Simulation summary

crystal	symmetry	system	theory	remark	isotropic hyperfine parameter a for ²⁷Al [MHz]	²⁷Al anisotropic hyperfine constant b (A∥ = a + 2b) [MHz]
wurtzite AlN	P63mc	interstitial N next to interstitial N, charge -1, spin 1/2, about C1 symmetry, nucleus: Al with 5 N at 1.93 to 2.04 Å, 2.04 Å from the atom with the most spin	HSE06	the isotropic part lacks core polarization	-8.13	3.80
alpha-Al₂O₃	R-3c, No. 167	Zr–F defect pair (Zr_Al–F_O), charge +1, spin 1/2, about C1 symmetry, nucleus: Al with 5 O at 1.76 to 2.00 Å, 2.9 Å from the atom with the most spin	PBEsol on HSE06 geometries	the isotropic part lacks core polarization	33.7	5.20